Calculated properties

Task: estimate the DD-r²SCAN result for the sodium-copper pair (Na_{Zn}–Cu_{Zn}) in wurtzite zinc oxide in P6_3mc (lowest-energy structure taken separately for each charge) (remark: not checked against measurements).
Answer: (0/-) thermodynamic transition level above the valence band edge 1.10 eV, pressure coefficient of ε(0/-1) − EV 0 meV/GPa and pressure derivative of the (0/-1) level depth below the conduction-band minimum 15 meV/GPa

Task: estimate the r²SCAN+rVV10//rev-vdW-DF2 result for the reaction Ir(MeCp)(chd)* → Ir(cyclo[C(CH2)CHCHCHCH])(chd)* + H* on Ir(211) precovered with 1.6 (MeCp) per nm² (1.82 nm² cell, chd: 1,3-cyclohexadiene) (remark: the same calculation in rev-vdW-DF2 missed its lab check on clean surfaces' barriers).
Answer: ETS − E(gas-phase reactant) -2.78 eV and ΔΔE_TS (covered − clean, each vs. gas phase) 1.36 eV

Q: What does r²SCAN with HSE06 band edges give for a nickel-for-boron substitution in Al7BN8 in Cm (ordered alloy) (remark: such peaks were too low in GaN; this method missed its lab check on levels)?
A: The free-to-bound emission peak (radiative electron capture, initial q = 0) is 2.38 eV.

Task: estimate the r²SCAN+rVV10 result for a surface O atom (bonded to H and Si, and to In of the adsorbate; donating an H bond to O; 0.1 Å below the adsorbate-free surface's top heavy atom) beside intact adsorbed InBr3 on α-cristobalite SiO2 (101) with silanol number αOH = 4.9 nm⁻² (single silanols) (areal coverage of 0.61 per square nanometer).
Answer: bonded O–H distance 0.98 Å, bonded O–Si distance 1.67 Å, d(O–In_ads) 2.23 Å and H···O distance of the donated hydrogen bond 2.06 Å

Q: What does DFT (PBEsol) give for Si diffusion along the Σ5 (001) twist grain boundary in fcc Rh (remark: the same calculation in r2SCAN missed its lab check)?
A: The energy of substitutional Si relative to the lowest-energy Si configuration there is 0.00 eV, the ΔE(Si_Rh–V_Rh) vs. the lowest-energy Si configuration there is 1.23 eV and the energy of the Si interstitial/interstitialcy relative to the lowest-energy Si configuration there is 0.62 eV.

Task: estimate the HISS result for interstitial H in amorphous In-Al-Zn-O with an In:Al:Zn atomic ratio of 3:1:2 (mean across sites) (remark: a learned potential made the glass; not checked against measurements).
Answer: lowest single-hop barrier, charge +1, proton hopping to another O 0.73 eV

Q: What does RPBE//rev-vdW-DF2 give for the reaction HCl* → Cl* + H* on Al-terminated RuAl(100) precovered with 5.6 Cl per nm² (1.07 nm² cell) (remark: an adsorbed state may be short-lived; the search may have missed a lower arrangement of the layer)?
A: The Ea from the adsorbed reactant is 0.42 eV.

Q: What does r2SCAN meta-GGA give for hydrogen interstitial (H_i) in amorphous In-Hf oxide with In:Hf = 5:1 (q = +1, H attached to an O that binds In at 2.22 Å, In at 2.40 Å and Hf at 2.43 Å, with the second-nearest O 1.82 Å from H) (remark: a learned potential made the glass; this method's wavenumbers just missed their lab check)?
A: The O-H stretching mode frequency (harmonic) is 3365 cm-1, the r(O–H) is 0.985 Å and the Bader charge of H is 0.60 e.